DFT results

| crystal | symmetry | system | functional | remark | result |
|---|---|---|---|---|---|
| NiSi | Pnma | MnP-type, b < a < c, (010)[001] shear, all other stress components relaxed | DFT-PBEsol | not well converged with the k-mesh, so an early peak may not be real | τ_true(γ = 13.1%) 9.80 GPa; τ_true(γ = 14%) 9.38 GPa |
| Ta | Im-3m | pure shear stress on the (110) plane in the [1-11] direction | DFT-PBEsol | - | τ_true(γ = 21%) 8.10 GPa; τ_true(γ = 22.8%) 8.05 GPa; τ_true(γ = 24.5%) 7.54 GPa |